Simulation summary

BaAl5 intermetallic (P6/mmm), (21-32) slab
functional: DFT (PBEsol)
surface energy per unit area: 0.89 J m⁻²

LiGaGe-type LiBeSb (P63mc), (10-11) surface
functional: r2SCAN+rVV10
surface energy per unit area: 0.85 J m⁻²

Mg6TiO8 (Fm-3m), (210) surface
functional: r2SCAN meta-GGA
surface energy per unit area: 1.71 J m⁻²

AsTeSe (C2/m), (10-2) slab
functional: r2SCAN+rVV10
surface energy per unit area: 0.18 J m⁻²

thorium nickel boride ThNi4B (P6/mmm), (11-22) slab, no spin
functional: r2SCAN meta-GGA
surface energy per unit area: 1.95 J m⁻²

thulium platinum silicide TmPt2Si (Pnma), (101) slab
functional: r2SCAN meta-GGA
surface energy per unit area: 1.53 J m⁻²

B2 OsAl, (211) slab
functional: r2SCAN meta-GGA
surface energy per unit area: 2.71 J m⁻²

SrMgAs2O7 (P21/c), (011) slab
functional: r2SCAN meta-GGA
surface energy per unit area: 0.82 J m⁻²